First-principles data

At the transition-state theory on rev-vdW-DF2//r2SCAN+rVV10 level, the reaction WF6 → WF5* + F* at a full inhibitor layer of bis(dimethylamino)dimethylsilane (bound by SiMe2(NMe2)2 + H* → SiC4H12N* + C2H7N; 2.1 per nm²), less one molecule per cell, on non-crystalline SiO$_2$ with 4.1 surface OH groups per square nanometer (10 Pa gas pressure, 1.45 nm² cell) (remark: not checked against measurements; a product has no bond to the surface, and might desorb; one patch of a glass that a learned potential made; the reference layer relaxed to a lower form; the slab has a lower form; with estimated vibrations) shows a base-10 logarithm of the per-site net rate in s⁻¹ at 250 °C, assuming no competing reactions of -16.0, a base-10 logarithm of the per-site net rate in s⁻¹ at 400 °C, assuming no competing reactions of -12.7 and a base-10 logarithm of the per-site net rate in s⁻¹ at 550 °C, assuming no competing reactions of -10.6.